Simulation summary

gaseous AsCl2(NEt2), name: dichloro(diethylamino)arsine / binary-encounter-Bethe (BEB) theory on Hartree-Fock orbitals with an ωB97M-V threshold (remark: this method missed its lab check) / peak electron-impact total ionization cross section (TICS): 21.9 Å²
gaseous Nb(SiH3)F4, name: tetrafluoro(silyl)niobium / binary-encounter-Bethe (BEB) theory on G0W0 levels//ωB97X-D3(BJ) (remark: not checked against measurements) / peak electron-impact total ionization cross section (TICS): 12.9 Å² / electron energy E_max at peak ionization cross section: 92 eV